Computed values

amorphous InGaZnO4 generated with a cooling rate of 270 K/ps, In atom (bonded to 5 O at 2.05 to 2.20 Å), defect-free, quenched sample 7
functional: r²SCAN with semicore states
remark: such values missed their lab check, which had only other elements; a learned potential made the glass; the sign means little, as η is near 1
¹¹⁵In quadrupole coupling C_Q (eQV_zz/h): 211 MHz

amorphous In2O3, In atom (bonded to 6 O; 3.23 Å from the defect) at interstitial H (charge -1; as a hydroxyl; nearest metals In at 2.4 Å, In at 2.5 Å, In at 2.6 Å, In at 2.8 Å and In at 3.1 Å)
functional: HSE06 on r²SCAN geometries
remark: such values missed their lab check, which had only other elements; a learned potential made the glass; the structure isn't a minimum in HSE06; metals trap two of the electrons, and in HSE06 such forms are almost never as stable as charge +1; includes a lasting rearrangement of the glass
¹¹⁵In quadrupole coupling C_Q (eQV_zz/h): -261 MHz